First-principles data

| crystal | symmetry | case | experiment | functional | theoretical bandgap [eV] |
|---|---|---|---|---|---|
| Cd2Au | I4/mcm | - | - | DFT-LDA | 0.00 |
| ZnAu2SiH8 | P3m1 | - | - | HSE06 hybrid DFT | 0.00 |
| TiNbGe2Si2 | C2 | -1% uniaxial strain along [100] | - | DFT (PBE) | 0.00 |
| ScInCu2O4 | C2/m | with the lattice vectors of Cu2InAlO4 | - | AM05+U | 1.99 |
| Li2Fe3TeO8 | P63mc | +3% biaxial strain in the (0001) plane | - | DFT (PBE) | 0.00 |
| Zr2Fe3Ge | P63/mmc | - | - | AM05 | 0.00 |
| cubic AlLaO3 | - | - | AlLaO3 (amorphous): band gap 5.6 eV | DFT (PBE) | 3.48 |
| Mg3CTe | Pm-3m | -1.2% biaxial strain in the (001) plane | - | GW (G₀W₀@PBE) | 1.05 |
| Ti2SiGe | P-6m2 | ε_biax = +2% in the (11-20) plane | - | DFT-LDA | 0.00 |
| OsSbS | P2_1/c | uniaxially strained by +1.5% along [100] | unstrained OsSbS (P21/c): band gap 1.2 eV (thermal gap, from data above 700 K, resistivity vs temperature) | HSE06@PBE | 1.83 |
| trigonal Se | - | - | band gap 1.84 eV (gray, helical chains) | HSE06 hybrid DFT | 1.05 |
| InB2AlN4 | P-4m2 | - | - | r2SCAN meta-GGA | 2.22 |